Computed values

At the HSE06 level, the S-S pair (S_N–S_N) in aluminium nitride (AlN) (charge -1, spin 1/2, about Cs symmetry, nucleus: S with 4 Al at 2.21 to 2.25 Å, part of the defect, 2.25 Å from the atom with the most spin) (remark: the isotropic part lacks core polarization) shows an isotropic hyperfine parameter a for ³³S of 0.34 MHz and a b(³³S) [A∥ = a + 2b] of 0.03 MHz.